We ran PBEsol on Ta substituting for Ti (11-fold site) in Ti2As (P31m) (1 in 18) and found that its density of states within about 0.4 eV of the Fermi level is 0.892 states/eV per atom.
We ran HSE06 on a neutral Ni-on-Al antisite (site 1 of 5) in NiAg4Al5 (Pm) (40-atom cell) and found that its density of states within about 0.4 eV of the Fermi level is 0.235 states/eV per atom.
We ran PBEsol on a Lu-on-Hf substitution in Hf2Ge (I4/mcm) (1 in 16) and found that its density of states within about 0.4 eV of the Fermi level is 0.520 states/eV per atom.
When a Sb-on-Bi substitution in La2Sc2Bi2P (I4/mmm) (1 in 10) is calculated with HISS, the density of states within about 0.4 eV of the Fermi level is 0.643 states/eV per atom.
When TiNbCo8Cu2 (Cm) is calculated with r2SCAN+rVV10 (remark: doubtful), the density of states within about 0.4 eV of the Fermi level is 0.961 states/eV per atom, the spin polarisation near the Fermi level is -44.87 % and the largest spin moment on one atom is 1.949 μB.
When Nb2RhCo2 (P4/mbm) is calculated with TM, the density of states within about 0.4 eV of the Fermi level is 0.892 states/eV per atom.
We ran r²SCAN on neutral Au on the Hf site in Hf2Au8Zn (C2/m) (33-atom cell) and found that its density of states within about 0.4 eV of the Fermi level is 0.299 states/eV per atom.
We ran PBEsol on Au7GaSn2Sb2 (I4/mmm) and found that its density of states within about 0.4 eV of the Fermi level is 0.447 states/eV per atom.